1. rhombohedral CaC$_{6}$: HSEsol density of states within about 0.2 eV of the Fermi energy 0.173 states/eV per atom
2. 2H-tungsten(IV) telluride, As incorporated on the W sublattice, 1-in-8 replacement: LDA (remark: doubtful: it includes the strain energy of another functional's geometry) substitution energy E$_{sub}$ 2.39 eV
3. LiLaC$_{2}$N$_{4}$ in P2$_{1}$/m, Na incorporated on the Li sublattice, 1-in-4 replacement: OFR2 (remark: doubtful: it includes the strain energy of another functional's geometry) substitution energy E$_{sub}$ 0.70 eV
4. GaAlP$_{2}$ in P2/m, neutral P-on-Ga antisite, pure-element reservoirs, 48-atom supercell: PBEsol (remark: doubtful) ΔE$_{f}$ 1.88 eV
5. Cd$_{2}$SnBr$_{6}$ in C2/m, neutral vacant Br site (next to 1 Cd and 2 Sn), 36-atom supercell: HSE06+D3(BJ) computed maximum gap around the Fermi energy 1.513 eV, computed energy of the lowest unoccupied state relative to the highest occupied state 0.834 eV, net magnetic moment of the simulation cell (spin only) 1 Bohr magnetons, maximum local spin moment 0.177 Bohr magnetons
6. Ba$_{2}$WO$_{5}$ in Pnma, P incorporated on the O sublattice (site 3 of 4), 1-in-20 replacement: r2SCAN+D3(BJ)-ATM substitution energy E$_{sub}$ 6.76 eV
7. Mg$_{2}$Cd$_{2}$Se$_{3}$Te in R3m: MACE-MPA-0+D3(BJ) (machine-learned potential) atomic volume 29.0 Å³/atom
8. RaPo in Fm$\bar{3}$m: PET-MAD-S 1.6 (machine-learned potential) (remark: without LO-TO splitting) ω$_{max}$(Γ) 62 cm⁻¹